Simulation summary

[r2SCAN+rVV10] clean (101̄0) facet of Ru, reaction Hf(NMe2)4 → C8H23HfN4* + H* (by C-H scission; Hf(NMe2)4 = tetrakis(dimethylamido)hafnium) at a full inhibitor layer of aniline (bound by aniline → C6H6N* + ½ H2; 3.3 per nm²), less one molecule per cell,, 0.92 nm² cell (remark: r2SCAN+rVV10's magnetism here may be an artefact): reacting C-H distance at the transition state = 1.18 Å, reacting H-Ru distance at the transition state = 2.61 Å, reacting C-Ru distance at the transition state = 2.38 Å
[rev-vdW-DF2//r2SCAN+rVV10] clean TiN (100) facet, reaction [C8H17S]* + Mo(CO)6 → [C8H17S]Mo(CO)5* + CO at a full inhibitor layer of 1-octanethiol (bound by OctSH → C8H17S* + ½ H2; 5.6 per nm²), 1.78 nm² cell (remark: not checked against measurements; from a constrained structure, not a true saddle): transition-state energy (relative to the separated reactants) = 9.53 eV, activation barrier (from the adsorbed state) = 9.79 eV
[HSE06-D3(BJ)//r2SCAN+rVV10] amorphous HfO2 with 6.7 OH per nm², reaction Ge2H6 → Ge2H5* + H* (with the H going to the surface's O), 1.19 nm² cell (remark: r2SCAN+rVV10 missed its lab check on barriers; one patch of a glass that a learned potential made; other bonds change too): activation barrier (from the adsorbed state) = 0.66 eV, transition-state energy (relative to the separated reactants) = -0.16 eV
[transition-state theory on rev-vdW-DF2//r2SCAN+rVV10] bare Cu(111), reaction Ru(chd)(CO)3 → Ru(CO)3* + chd* (Ru(chd)(CO)3 = tricarbonyl(1,3-cyclohexadiene)ruthenium) at a full inhibitor layer of pyridine (bound by pyridine → C5H4N* + ½ H2; 4.7 per nm²), less one molecule per cell,, 1.48 nm² cell, gas at 10 Pa (remark: not checked against measurements; a by-product's leaving isn't counted; from a constrained structure, not a true saddle; the inhibitors move aside, over an unknown barrier; with estimated vibrations): log10 of the net rate per site in s⁻¹, ignoring competing reactions (150 °C) = -28.5, log10 of the net rate per site in s⁻¹, ignoring competing reactions (250 °C) = -23.1, log10 of the net rate per site in s⁻¹, ignoring competing reactions (350 °C) = -19.4
[HSE06-D3(BJ)//r2SCAN+rVV10] hydrogen-passivated Si₀.₅Ge₀.₅(100)-(2×1) surface with a single H on every dimer atom, reaction Ge-H* + Si3H8 → Ge-SiH2(SiH3)* + SiH4, 1.22 nm² cell (remark: r2SCAN+rVV10 missed its lab check on barriers; one random arrangement of the alloy): activation barrier (from the adsorbed state) = 2.00 eV, transition-state energy (relative to the separated reactants) = 1.31 eV
[transition-state theory on HSE06-D3(BJ)//r2SCAN+rVV10] non-crystalline SiO₂ with 4.1 surface OH groups per square nanometer, reaction CoCp(CO)2 → Co(C5H5)(CO)* + CO (CoCp(CO)2 = dicarbonyl(cyclopentadienyl)cobalt) at a full inhibitor layer of bis(dimethylamino)dimethylsilane (bound by SiMe2(NMe2)2 + H* → SiC4H12N* + C2H7N; 2.1 per nm²), less one molecule per cell,, 1.45 nm² cell, gas at 10 Pa (remark: not checked against measurements; one patch of a glass that a learned potential made; the reference layer relaxed to a lower form; the slab has a lower form; with estimated vibrations): log10 of the rate constant of the reaction from the adsorbed state in s⁻¹ (250 °C) = -5.5
[transition-state theory on rev-vdW-DF2//r2SCAN+rVV10] clean (110) facet of Mo, reaction Mo(CO)6 → Mo(CO)5* + CO* at a full inhibitor layer of butyltrihydroxysilane (bound by Si(nBu)(OH)3 → SiC4H11O3* + ½ H2; 5.2 per nm²), 1.54 nm² cell, gas at 10 Pa (remark: not checked against measurements; an inhibitor lifts off the surface, over an unknown barrier; from a constrained structure, not a true saddle; includes a rearrangement of the surface; other bonds change too; the final products' energy is unknown; the inhibitors move aside, over an unknown barrier; the reference layer relaxed to a lower form; with estimated vibrations): log10 of the net rate per site in s⁻¹, ignoring competing reactions (150 °C) = -80.5, log10 of the net rate per site in s⁻¹, ignoring competing reactions (250 °C) = -65.8, log10 of the net rate per site in s⁻¹, ignoring competing reactions (350 °C) = -55.8
[transition-state theory on optB88-vdW//r2SCAN+rVV10] clean (110) facet of W, reaction Hf(NMe2)4 → Hf(NMe2)3* + NMe2* (Hf(NMe2)4 = tetrakis(dimethylamido)hafnium) at a full inhibitor layer of imidazole (bound by imidazole → C3H3N2* + ½ H2; 6.1 per nm²), 1.48 nm² cell, gas at 10 Pa (remark: not checked against measurements; from a constrained structure, not a true saddle; the final products' energy is unknown; with estimated vibrations): log10 of the net rate per site in s⁻¹, ignoring competing reactions (150 °C) = -66.4, log10 of the net rate per site in s⁻¹, ignoring competing reactions (250 °C) = -55.1, log10 of the net rate per site in s⁻¹, ignoring competing reactions (350 °C) = -47.3
[optB88-vdW//r2SCAN+rVV10] non-crystalline Al₂O₃ with 7.2 surface OH groups per square nanometer, reaction acetone → acetone* (bound by its C and its O, with one of the surface's OH pulled off it and onto the C in the product's settled form), 1.11 nm² cell (remark: r2SCAN+rVV10 missed its lab check on barriers; a lower path may exist; one patch of a glass that a learned potential made; the slab has a lower form): transition-state energy (relative to the separated reactants) = -0.02 eV
[transition-state theory on optB88-vdW//r2SCAN+rVV10] amorphous WO3 with 4.1 OH per nm² (a model of tungsten's native oxide), reaction C6H11* + H2 → C6H12 + H* at a full inhibitor layer of 3-hexyne (bound by hexyne + H* → C6H11*; 2.7 per nm²), 1.46 nm² cell, gas at 10 Pa (remark: r2SCAN+rVV10 missed its lab check on layers' densities and losses; an approximate top, which may be no true saddle; one patch of a glass that a learned potential made; the loss may only thin the layer; with estimated vibrations): log10 of the net rate per site in s⁻¹, ignoring competing reactions (150 °C) = -27.3, log10 of the net rate per site in s⁻¹, ignoring competing reactions (250 °C) = -21.4, log10 of the net rate per site in s⁻¹, ignoring competing reactions (350 °C) = -17.3, log10 of the net rate per site in s⁻¹, ignoring competing reactions (450 °C) = -14.4
[optB88-vdW//r2SCAN+rVV10] a-Si₃N₄ with 4.3 NH₂/nm² and 4.3 NH/nm², reaction N-H* + Ru(EtCp)2 → N-Ru(EtCp)* + EtCpH (Ru(EtCp)2 = bis(ethylcyclopentadienyl)ruthenium) at a full inhibitor layer of (3-aminopropyl)triethoxysilane (bound by APTES → SiC9H22NO3* + H*; 1.7 per nm²), 1.16 nm² cell (remark: not checked against measurements; an unconfirmed saddle; its edge-sharing tetrahedra may be unusually reactive; one patch of a glass that a learned potential made; the reference layer relaxed to a lower form; the slab has a lower form): transition-state energy (relative to the separated reactants) = 1.58 eV, activation barrier (from the adsorbed state) = 2.76 eV, shift of the transition-state energy by the inhibitor (inhibited less uninhibited surface, each at its best site) = 0.28 eV
[transition-state theory on r2SCAN+rVV10] Cu₂O(100) with 5.6 bridging OH per nm² (a model of copper's native oxide), carrying the product of O-H* + MoF₆ → O-MoF₅* + HF, H2 adsorbed, 1.43 nm² cell (remark: not checked against measurements; the precursor's own reaction is doubtful): log10 of the prefactor of molecular desorption in s⁻¹ (250 °C) = 12.6, log10 of the rate constant of molecular desorption in s⁻¹ (150 °C) = 12.9, log10 of the rate constant of molecular desorption in s⁻¹ (250 °C) = 12.8, log10 of the rate constant of molecular desorption in s⁻¹ (350 °C) = 12.8, log10 of the rate constant of molecular desorption in s⁻¹ (450 °C) = 12.7